DFT results

* an adlayer of CH3C on W(110), 1.14 nm² cell: RPBE//rev-vdW-DF2 average formation energy per adsorbate at a coverage of 0.9 nm⁻², relative to gas-phase CH4 and H2 1.05 eV, average formation energy per adsorbate at a coverage of 3.5 nm⁻², relative to gas-phase CH4 and H2 1.01 eV, average formation energy per adsorbate at a coverage of 5.3 nm⁻², relative to gas-phase CH4 and H2 1.30 eV, average formation energy per adsorbate at a coverage of 7.0 nm⁻², relative to gas-phase CH4 and H2 1.44 eV, average formation energy per adsorbate at a coverage of 8.8 nm⁻², relative to gas-phase CH4 and H2 1.74 eV, average formation energy per adsorbate at a coverage of 9.7 nm⁻², relative to gas-phase CH4 and H2 1.97 eV